{"compound": "Si dangling bond (backed by two Si and one O) with P in place of the Si near the interface of HfO2 on Si(001)", "system": "0.5 Å deep in Si, interface 1, top HfO₂/Si(001) interface", "method": "hybrid DFT (HSE06)", "remark": "one site in one model; this method missed its lab check", "isotropic P-31 hyperfine coupling of the atom with the most spin (charge state -1) [MHz]": 122.1}